MgH12TeO9 (space group R3, rhombohedral) by evGW0@r2SCAN → computed VBM–CBM gap 7.09 eV
Hf4Ni3Zn (space group P4/mmm, tetragonal) by HSE03+SOC → computed VBM–CBM gap 0.00 eV